Calculated properties

## amorphous SiO2 of low density, one He atom, at one cell's bottleneck, centred 2.83 Å from the nearest atom of the undisturbed glass, closest contact He to O 2.85 Å
PBE0-D3(BJ) on r2SCAN+rVV10 geometries results
remark: not checked against measurements; the glass is a bond-switching model; what the saddle joins is unconfirmed
barrier to permeation (highest point of the easiest path through the glass, relative to the free gas): -0.04 eV
barrier to diffusion (highest point of the easiest path through the glass, relative to the lowest site): 0.01 eV